Simulation summary

* Ag contact to InGaP₂(001): r2SCAN with HSE06 band edges (remark: this method failed a lab check: a barrier's change between two contacts on one III–V crystal; this method failed a lab check: a barrier's change between two nitrides or other such compounds on Si or Ge) φBn 1.00 eV, φBp 0.74 eV